Computed values

Task: estimate the r2SCAN+rVV10 result for Cs2MnAuSe4 (Amm2).
Answer: net magnetization 0.0 μB/atom

Task: estimate the r2SCAN+U+rVV10 result for K3MgMn2Cl9 (P-3m1).
Answer: net magnetization 0.0 μB/atom